DFT results

Ra2TeH2 in I4/mmm, no. 139
functional: GGA-PBEsol
lowest zone-center optical phonon frequency (negative if imaginary): 58.14 cm-1
one-third of the trace of the high-frequency dielectric tensor: 5.909
mean long-wavelength refractive index: 2.431

Hf3Rh2PdAl3 in P-62m, no. 189
functional: GGA-PBEsol
lowest zone-center optical phonon frequency (negative if imaginary): 100.0 cm-1

In2CuAu3Sn3 in P3m1, no. 156
functional: PET-MAD-S 1.6 (machine-learned potential)
lowest zone-center optical phonon frequency (negative if imaginary): 13.35 cm-1

Ta3WMo2 in P4/mmm, no. 123
functional: GGA-PBEsol
lowest zone-center optical phonon frequency (negative if imaginary): 70.53 cm-1

Ga3Al2As3Sb2 in Cm, no. 8
functional: PET-MAD-S 1.6 (machine-learned potential)
lowest zone-center optical phonon frequency (negative if imaginary): 60.05 cm-1

ScBiS3 in P2_1/m, no. 11
functional: PET-OMat-S (machine-learned potential)
lowest zone-center optical phonon frequency (negative if imaginary): 40.79 cm-1

Au3Ag8 in C2/m, no. 12
functional: GGA-PBEsol
lowest zone-center optical phonon frequency (negative if imaginary): 48.33 cm-1

Ba3Se2Po in P-3m1, no. 164
functional: GGA-PBEsol
lowest zone-center optical phonon frequency (negative if imaginary): 53.66 cm-1

MgPb2S2Se in P3m1, no. 156
functional: PET-OMat-S (machine-learned potential)
lowest zone-center optical phonon frequency (negative if imaginary): 43.95 cm-1

Y6AlSb2 in P-62m, no. 189
functional: GGA-PBEsol
lowest zone-center optical phonon frequency (negative if imaginary): 44.86 cm-1

AgSn4Se5 in I4/m
functional: PET-OMAD-S (machine-learned potential)
lowest zone-center optical phonon frequency (negative if imaginary): 23.56 cm-1

La3RhAl3Ge2 in P-62m
functional: PET-OMat-S (machine-learned potential)
lowest zone-center optical phonon frequency (negative if imaginary): 73.37 cm-1

Ca3Au2AgIn3 in P-62m, no. 189
functional: GGA-PBEsol
lowest zone-center optical phonon frequency (negative if imaginary): 66.00 cm-1

CdHg4SSe4 in Imm2
functional: GGA-PBEsol
lowest zone-center optical phonon frequency (negative if imaginary): 18.17 cm-1

Mg2Zn3SSe4 in R3m, no. 160
functional: PET-OMat-S (machine-learned potential)
lowest zone-center optical phonon frequency (negative if imaginary): 36.01 cm-1

CaPt2AlSi in P4/nmm, no. 129
functional: GGA-PBEsol
lowest zone-center optical phonon frequency (negative if imaginary): 56.85 cm-1